First-principles data

* Nb$_{2}$PdS$_{4}$Se$_{2}$ (C2/m, monoclinic), substitutional Au on the Pd site, sublattice concentration 1/5: HSE06+D3(BJ) electronic density of states near the Fermi level (within about 0.4 eV) 0.134 states/eV per atom
* Ag$_{3}$Te (Pm-3m, cubic): AM05 (remark: doubtful) electronic density of states near the Fermi level (within about 0.4 eV) 0.224 states/eV per atom